Calculated properties

Q: What does DFT (LDA) give for the (100) surface of HInO2 in Pmn21 (6.5 Å film)?
A: The IP is 7.0 eV.

Q: What does DFT-PBE give for a WC-type molybdenum mononitride(112̄0) slab (film thickness 7.2 Å)?
A: The workfunction is 4.3 eV.
Experiment gives MoN (phase not stated) a work function of 5.33 eV (capacitor top electrode material).

Q: What does DFT-PBEsol give for a CuPt-ordered GaP₀.₅As₀.₅(112̄0) slab (film thickness 9.8 Å)?
A: The conduction band minimum below the vacuum level is 4.4 eV.

Task: estimate the DFT (r2SCAN) result for Sn on the Al site (next to 2 Co and 6 Ru) in Al₂CoRu in R3̄m (6.25% Sn substitution).
Answer: a 4.140 Å, c lattice constant 20.31 Å, doped-site bond distance d_avg, averaged over the 8 nearest neighbours 2.596 Å and atomic volume change ΔΩ/Ω_0 1.804 %